Simulation summary

PtSe2/BiTeI van der Waals heterostructure | r²SCAN+rVV10 with HSE06 band edges (remark: this method failed a lab check: barrier for holes) | valence band lineup (BiTeI measured from PtSe2): -0.464 eV
BiOI on HfNI | r²SCAN+rVV10 with HSE06 band edges (remark: unreliable, as it has next to no gap; this method failed a lab check: barrier for holes) | valence band lineup (HfNI measured from BiOI): 1.553 eV